Simulation summary

r²SCAN run on Mo₂Hf₂C₃N in Pmmm finished: formation energy per atom = -0.67 eV atom⁻¹
PET-MAD-S 1.6 (machine-learned potential) run on Ga3AlAsSb2P in Pm finished: formation energy per atom = -0.36 eV atom⁻¹
vdW-DF2 run on Ge₂TiNbO₆ in R3 finished: formation energy per atom = -2.44 eV atom⁻¹
PET-OMAD-S (machine-learned potential) run on Ba2AuP in R3m finished: formation energy per atom = -0.80 eV atom⁻¹
HSE run on RuYKH₆ in F4̄3m finished: formation energy per atom = -0.52 eV atom⁻¹
r2SCAN+D3(BJ) run on V4C2AsP3 in Pm finished: formation energy per atom = -0.51 eV atom⁻¹
HSE run on wolframite-type MgWO4 in P2/c finished: formation energy per atom = -2.45 eV atom⁻¹; vs observed: formation enthalpy -1518 kJ/mol
HSE06+D3(BJ) run on PbBaI in R3̄m (remark: doubtful: it includes the strain energy of another functional's geometry) finished: formation energy per atom = -1.40 eV atom⁻¹